First-principles data

When the Sn_Al defect in AlSb (space group I-4m2, No. 119) (under -1.5% of biaxial strain in the (001) plane, 12.5% Sn) is calculated with DFT (LDA), the lattice parameter a is 4.269 angstrom, the mean distance between the dopant and its 4 nearest neighbours is 2.811 angstrom and the ΔV/V (per-atom volumes) is 2.085 %.
When an ultrathin sheet of BN (space group P-6m2, No. 187) (4 layers) is calculated with DFT (LDA), the energy of cleavage is 0.16 J m⁻².
We ran DFT-PBE on CrSi2 (space group I4/mmm, No. 139) (remark: doubtful) and found that its density of electronic states g(E) within roughly 0.2 eV on either side of the Fermi level is 0.106 states/eV per atom.
When the (1 1 0) IrPtCoAl3 surface (space group P4mm, No. 99) (8.1 Å film) is calculated with DFT-PBE (remark: doubtful: it includes the strain energy of another functional's geometry), the surface energy is 1.79 J m⁻².